RbNpO3 (space group Pm-3m, No. 221) was studied in r2SCAN meta-GGA, where its volume per atom equals 16.0 Å3/atom.
Within r2SCAN meta-GGA, Sr2Rh3Zn (space group R-3m, No. 166) is found to have an average Sr Bader charge of 1.26 e, an average Rh Bader charge of -0.85 e and an average Zn Bader charge of 0.03 e.
BaCdO2 (space group Pnma, No. 62) was studied in r2SCAN meta-GGA, where its B0 equals 93 GPa.
TaNb2Mo3 (space group P4/mmm, No. 123) was studied in r2SCAN meta-GGA, where its volume per atom equals 16.7 Å3/atom.
Sc5Ag (space group P4/mmm, No. 123) was studied in r2SCAN meta-GGA, where its shortest Sc–Ag bond length equals 2.97 angstrom and its closest Sc–Sc contact distance equals 3.21 angstrom.
Within r2SCAN meta-GGA, BaPdZn2Ga (space group P4/mmm, No. 123) is found to have a bare Drude plasma energy of 3.79 eV, a lowest principal unscreened plasma frequency of 3.45 eV, an energy of the lowest plasmon mode of 10.89 eV, a solar absorptance αs (opaque) of 47 %, a fraction of daylight transmitted by a 10-nm-thick film of 20 % and a bandwidth of hyperbolic dispersion of 0.00 eV.
alpha-PbO (space group P4/nmm, No. 129) was studied in r2SCAN+rVV10 shifted to the HSE06 gap, where its index of refraction at 589 nm for light polarized perpendicular to the c-axis equals 2.60 and its c-axis refractive index at 589 nm equals 2.49. Measurements on PbO (P4/nmm) find a refractive index of 2.665 (litharge, at 589 nm, in the basal plane) and a refractive index of 2.535 (litharge, at 589 nm, along c).
Within r2SCAN meta-GGA, Ni2FeS4 (space group Fd-3m, No. 227) is found to have a modulus of rigidity of 37.6 GPa, an elastic modulus of 98.9 GPa, a Poisson's ratio σ of 0.31, a density of 4.47 g/cm3, a bulk modulus B of 88.7 GPa and a universal anisotropy index A^U of 0.11. As measured, it has a density of 4.725 g/cm³ (violarite, spinel type, 298 K, X-ray diffraction).
K3Na2IrO6 (space group C2/m, No. 12) was studied in r2SCAN meta-GGA, where its Fermi-level density of states equals 0.55 per eV per atom.
Within r2SCAN+rVV10 shifted to the HSE06 gap, BiI2Br (space group C2/m, No. 12) is found to have a refractive index extrapolated to infinite wavelength of 2.47, an electronic part of the relative permittivity (εel) of 6.11, a refractive index at 589 nm of 2.70, a birefringence in the long-wavelength limit of 0.169, a birefringence at 589 nm of 0.251 and an Abbe value of 8.0.
C7H7ClN2 (space group P-1, No. 2) was studied in r2SCAN+rVV10, where its ΔHf equals -0.11 eV per atom.
Within r2SCAN meta-GGA, Sm3OSF5 (space group Pm, No. 6) is found to have a volume per atom of 14.9 Å3/atom.
Within r2SCAN meta-GGA, Ca2Pd9As3 (space group C2/c) is found to have a plasma frequency of 2.70 eV, an rms Fermi velocity ⟨v_F²⟩^(1/2) of 3.10 ×10⁵ m/s, a product of electrical resistivity ρ and carrier mean free path λ of 22.6 ×10⁻¹⁶ Ω m², a minimum unscreened plasma frequency of 2.30 eV, a largest principal plasma frequency of 3.13 eV and a resistivity × MFP along the best axis of 17.3 ×10⁻¹⁶ Ω m².
LaSnSe (space group P4/nmm) was studied in r2SCAN+rVV10, where its CIELAB lightness equals 64, its a* value equals 4, its CIELAB b* (+ yellow, − blue) equals -3 and its colour coordinate C* (CIELAB) equals 6.
Within r2SCAN+U shifted to the HSE06 gap, K2UI2Cl4 (space group C2/m, No. 12) is found to have a refractive index nb at 589 nm of 1.75, a refractive index at 589 nm at 16° to the c axis of 1.75 and an index of refraction at 49° to the a-axis for a wavelength of 589 nm of 1.83.
Pd3Se2S (space group P42/mbc, No. 135) was studied in HSE06 hybrid DFT, where its calculated minimum direct band gap equals 1.17 eV and its bandgap calculated with spin–orbit coupling (SOC) equals 1.10 eV.